{"formula": "rubidium lithium actinium chloride RbLiAcCl5", "sg": "C2/c", "xc": "r2SCAN+rVV10", "energy of formation [eV per atom]": -2.48}
{"formula": "scandium rhodium zinc boride Sc2Rh5ZnB2", "sg": "P4/mbm", "xc": "r2SCAN", "remark": "metallic, and in good metals electrons carry most of the heat", "electronic thermal conductivity by Wiedemann Franz at 300 K [W/(m K)]": 20, "bulk over shear modulus": 2.27, "longitudinal sound speed [km/s]": 6.09, "transverse sound speed [km/s]": 3.21, "mean sound speed [km/s]": 3.58, "Debye temperature [K]": 453, "minimum lattice thermal conductivity [W/(m K)]": 1.3}
{"formula": "silver bismuth selenide Ag5BiSe4", "sg": "C2/m", "xc": "r2SCAN", "nearest neighbours (Ag–Se) [Å]": 2.56, "nearest neighbours (Bi–Se) [Å]": 2.94}
{"formula": "FS2SnSr", "sg": "P4/nmm", "xc": "r2SCAN", "nearest neighbours (Sn–S) [Å]": 2.41, "nearest neighbours (Sr–F) [Å]": 2.46}